{"compound": "Cd₄SiS₆", "space_group": "Cc, No. 9", "system": "Hᵢ center", "method": "the study of a defect (r2SCAN+rVV10, against HSE06's band edges)", "ΔEf of the defect at midgap under optimal growth conditions for its formation [eV]": 0.73, "formation energy of interstitial H⁺ with the Fermi level at the valence band maximum [eV]": -0.56}